Compound  Space group  System  Functional  Remark  Result
GaN (gallium nitride)  -  Cd substitutional on Ga, most favourable atomic arrangement for each defect charge  DD-r2SCAN  not checked against measurements  V_rel (q = 0) 8.7 Å³; biaxial strain coefficient of the formation energy, (001) plane, tensile strain positive, charge state q = 0 -151 meV/%; strain sensitivity of the defect formation energy under [100] uniaxial tensile stress, signed minimum over orientations (q = 0) -79 meV/%; strain derivative of the defect formation energy for uniaxial stress along [100] (tensile strain positive), charge state 0, maximum over defect orientations -37 meV/%
InGaZnO4  P2/m  interstitial O next to interstitial O, with its cations ordered, in its lowest form at each charge  DFT (r2SCAN)  the pair may not be bound; not checked against measurements  V_rel (q = 0) 18.7 Å³; biaxial strain coefficient of the formation energy, (001) plane, tensile strain positive, charge state q = 0 -288 meV/%; formation energy change per unit tensile strain under [100] uniaxial stress, defect charge 0 -56 meV/%
Cu  Fm-3m  Mn on Cu's site  RPBE  the same calculation in PBEsol missed its lab check  Ω_rel 2.9 Å³; rate of change of formation energy with (111) in-plane biaxial tensile strain -29 meV/%; strain derivative of the defect formation energy under uniaxial tension along [100] -4 meV/%
baddeleyite-type hafnium oxide  -  H interstitial defect neighboring a N substitutional on O, most favourable atomic arrangement for each defect charge  DFT (r2SCAN)  not checked against measurements  relaxation volume in charge state +2 with the Fermi level at the valence band maximum 2.7 Å³; relaxation volume in charge state +2 with the Fermi level at the conduction band minimum 4.4 Å³; gradient of formation energy against tensile biaxial strain, (001) plane, charge +2, p-type limit (E_F at VBM) -39 meV/%; formation energy strain slope, uniaxial tension ∥ [100], q = +2, E_F − E_VBM = 0 26 meV/%
Ni  Fm-3m  Ru on Ni's site next to a vacancy of Ni, in the lowest form on its migration path  RPBE  a rival form or path lies close; this method missed its lab check  Ω_rel -0.1 Å³
β-Ga2O3  C2/m  Ti on Ga's site next to interstitial O, in its lowest form at each charge  hybrid DFT (HSE06)  the pair may not be bound; not checked against measurements  relaxation volume in charge state +2 with the Fermi level at the valence band maximum 9.1 Å³; relaxation volume in charge state +2 with the Fermi level at the conduction band minimum 24.0 Å³
MnP-type nickel monosilicide  Pnma, no. 62  Ni monovacancy neighboring a Pt substitutional on Ni, lowest-energy state along the hop path  DFT (PBEsol)  a rival form or path lies close; not checked against measurements  Ω_rel 3.3 Å³
TiSi₂ (titanium disilicide)  Fddd, no. 70  Nb substitutional on Ti, axes labelled so that c > b > a  DFT (r2SCAN)  -  point-defect relaxation volume from a 192-site supercell calculation 1.8 Å³; shortest defect–Si distance 2.58 angstrom; net atomic charge of the Nb defect atom from Bader analysis 0.85 e